Crystal; Case; Functional; Remark; Forward activation barrier from the adsorbed reactant [eV]
the reaction SiH2OH* → SiH2* + OH* on Si-terminated Mo5Si3(110); -; RPBE//rev-vdW-DF2; -; 0.90
reaction Ru(tmm)(CO)3* → Ru(CH2C(CH)CH2)(CO)3* + H* on Al-terminated RuAl(100) precovered with 5.0 C2H5 per nm²; 1.61 nm² cell, tmm: trimethylenemethane; RPBE//rev-vdW-DF2; the reactant is unbound in this method, so this means little; 4.63
elementary step Co(CH₂CHCH₂)(CO)₃* → Co(CO)₃* + CH₂CHCH₂* on CoSi(100) (Co/Si termination) precovered with 2.6 N(CH₃)₂ per nm²; supercell area of 1.56 nm²; RPBE//rev-vdW-DF2; "an adsorbed state may be short-lived; the path may rise further; only an estimate, as no saddle converged; further bonds break past the saddle; the reactant is unbound in this method, so this means little"; 0.40
reaction Ru(CH2CHCHCH2)(PhEt)* → Ru(CH2CHCHCH)(PhEt)* + H* on Ru(0001) precovered with 7.5 NH per nm²; 1.59 nm² cell, PhEt: ethylbenzene; optB88-vdW//rev-vdW-DF2; "the same calculation in rev-vdW-DF2 missed its lab check on clean surfaces' barriers; an adsorbate's ring lies on the surface, and has nearly left its metal; the layer has a lower arrangement that the search missed; the barrier may be far too high, as the path may not begin at the reactant's lowest pose"; 1.18
the reaction HI* → H* + I* on Al/Rh-terminated RhAl(110) precovered with 4.9 I per nm²; 1.01 nm² cell; RPBE//rev-vdW-DF2; "an adsorbed state may be short-lived; a lower path, on which other bonds change too, may exist; the reactant is unbound in this method, so this means little"; 0.60
surface dissociation step CH₂C* + * → CHC* + H* on Si/Ti-terminated Ti₅Si₃(0001); -; RPBE//rev-vdW-DF2; "the program warned about an electronic state; an adsorbed atom has sunk below the surface"; 0.09
cleavage of hydrogen from surface-bound CHNH₂, with CNH₂ and H both staying adsorbed, on NiAl(100) terminated by aluminum; -; RPBE//rev-vdW-DF2; -; 1.32
Ta(CH₃)NCl₂(ads) → TaNCl₂(ads) + CH₃(ads) on ε-TaN(10-11) (N termination); -; r2SCAN+rVV10//rev-vdW-DF2; "the same calculation in rev-vdW-DF2 missed its lab check; an earlier saddle may be higher"; 0.59
the reaction CHNH* → HCN* + H* on Al-terminated Ni2Al3(10-11); -; r2SCAN+rVV10//rev-vdW-DF2; the same calculation in rev-vdW-DF2 missed its lab check; 2.00
the reaction Ti(cyclo[CCHCHCHCH])(Cp)* → Ti(Cp)* + cyclo[CCHCHCHCH]* on Si/Ti-terminated C54-TiSi2(131) (axes a < b < c); -; optB88-vdW//rev-vdW-DF2; "the same calculation in rev-vdW-DF2 missed its lab check; an adsorbate's ring lies on the surface, and has nearly left its metal; the saddle has no imaginary mode on a rigid slab"; 0.63
reaction Pt(CH2CHCH2)2* → Pt(CH2CHCH2)(CH2CHCH)* + H* on Si-terminated PtSi(011) (axes b < a < c) precovered with 3.8 CH3 per nm²; supercell area of 1.58 nm²; RPBE//rev-vdW-DF2; "the layer rearranges into a higher form than its reference, and a lower one may exist; the barrier may be too high, as the path starts above the reactants' lowest state; the barrier may be too low, as DFT didn't follow the whole path"; 1.41
the reaction Zr(C2H5)F3* → Zr(C2H4)F3* + H* on Al-terminated D023-ZrAl3(110); -; optB88-vdW//rev-vdW-DF2; "the same calculation in rev-vdW-DF2 missed its lab check; the barrier may be too low, as DFT didn't follow the whole path"; 0.57